Computed values

| Compound | Space group | System | Theory | Remark | Result |
|---|---|---|---|---|---|
| Cs2OsO2F4 | C2/m | -2.4% uniaxial strain along [001] | PBEsol | doubtful | average electronic part of the relative permittivity 2.805; n_avg (long-wavelength limit, mean over directions) 1.675 |
| Be2Cd2ZnHgS6 | Cm | +2.25% shear strain between [100] and [010] | PBEsol | doubtful | average electronic part of the relative permittivity 6.565; n_avg (long-wavelength limit, mean over directions) 2.562 |
| aluminum indium nitride (AlInN2) | No. 115 | [100] axis strained uniaxially by +2% | PBEsol | doubtful | average electronic part of the relative permittivity 6.459; n_avg (long-wavelength limit, mean over directions) 2.541 |
| CsNaLiTaS4 | I-4 | - | PBEsol | - | average electronic part of the relative permittivity 4.212; n_avg (long-wavelength limit, mean over directions) 2.052; linear birefringence (e-ray index minus o-ray index) 0.047 |
| Sr4MgAsP7 | No. 8 | - | r2SCAN | - | average electronic part of the relative permittivity 7.948; n_avg (long-wavelength limit, mean over directions) 2.819 |
| K3Sc3TeSe5 | No. 8 | - | r2SCAN+D3(BJ)-ATM | - | average electronic part of the relative permittivity 5.999; n_avg (long-wavelength limit, mean over directions) 2.449 |
| Bi2TeS3 | No. 1 | - | r2SCAN | doubtful | average electronic part of the relative permittivity 9.919; n_avg (long-wavelength limit, mean over directions) 3.150 |
| Cd5S3Te2 | C2 | - | r2SCAN | doubtful | average electronic part of the relative permittivity 6.441; n_avg (long-wavelength limit, mean over directions) 2.538 |